* CaZrSi₂O₇ (space group C2, #5), aluminum at the silicon position, 1 in 6: DFT (r2SCAN) a 6.831 Å, lattice parameter b 8.783 Å, unit-cell parameter c 4.739 Å, mean distance between the dopant and its 4 nearest neighbours 1.745 Å, atomic volume change ΔΩ/Ω0 1.614 %
* MgBiS2Br (space group C2/m), (100) surface, 12.6 Å film: vdW-DF-C09 ionization energy 5.28 eV
* potassium manganese trichloride (KMnCl₃) (space group I4/mcm, #140), bromine at the chlorine position (2-fold site), 1 in 24: DFT (PBEsol) net magnetic moment of the simulation cell (spin only) 0.000 Bohr magnetons, maximum atom-resolved spin moment 4.307 Bohr magnetons
* Li3PO4 (space group I-42m): DFT-LDA bulk modulus K 83 GPa
* copper germanium sulphide (Cu₂GeS₃) (space group Imm2, #44), zinc at the copper position, 1 in 10: DFT (r2SCAN) near-Fermi-level density of states (DOS, window half-width ≈ 0.4 eV) 0.121 states/eV per atom
* HfZrSbAs (space group P-6m2, #187), (11-20) surface, 3.9 Å film: DFT (PBEsol) surface energy σ 1.20 J/m2
* Mg4Pt3 (space group R-3m), Au substituting for Pt (14-fold site), 1 in 12: DFT (r2SCAN) a 4.461 Å, unit-cell parameter c 21.34 Å, mean distance between the dopant and its 14 nearest neighbours 2.922 Å, atomic volume change ΔΩ/Ω0 0.742 %
* BaSrZnSeO₆ (space group F-43m, #216): BEEF-vdW (remark: doubtful: the cell and its end members may not have kept one structure) mixing energy relative to Ba₂ZnSeO₆ and Sr₂ZnSeO₆ in the Fm-3m structure 8.389 meV per atom
* Ba₂ZrCrO₆ (space group Fm-3m, #225), molybdenum at the chromium position, 1 in 4: DFT (r2SCAN) a 8.166 Å, mean distance between the dopant and its 6 nearest neighbours 1.920 Å, atomic volume change ΔΩ/Ω0 2.395 %
* Pt₂Ni₁₂Si₇ (space group P-6, #174), neutral platinum monovacancy (site 2 of 2), 42-atom cell, from the pure elements: MACE-MPA-0 (machine-learned potential) defect formation energy 1.16 eV
* tau-manganese aluminum (space group P4/mmm, #123), iron at the aluminum position, 1 in 16: PBEsol+DMFT maximum long-time d-shell magnetic moment in the paramagnetic phase 2.557 Bohr magnetons, largest instantaneous d-shell moment m_inst 2.970 Bohr magnetons
* BaPdIn (space group P2₁3, #198), (110) surface, 10.1 Å film: DFT-LDA (remark: doubtful: it includes the strain energy of another functional's geometry) surface energy σ 0.67 J/m2
* Pb₄SnS₄Se (space group C2/m, #12), neutral tin self-interstitial, 30-atom cell: hybrid DFT (HSE06) computed max. energy gap near EF 0.245 eV, computed energy gap between occupied and unoccupied states 0.245 eV
* BaW₄O₁₂ (space group Im-3m, #229): r²SCAN+D3(BJ) (remark: doubtful: the k-mesh, or the interpolation on it, may be too coarse) near-Fermi-level density of states (DOS, window half-width ≈ 0.4 eV) 0.163 states/eV per atom
* B-ditantalum pentoxide: M06-2X computed max. energy gap near EF 7.967 eV, computed energy gap between occupied and unoccupied states 7.967 eV [measured: Ta2O5 (phase not stated): band gap 4.0 eV (approximate)]
* Sr₈Ag (space group I4/mmm, #139): WC (remark: doubtful: it includes the strain energy of another functional's geometry) ΔEf 0.01 eV/atom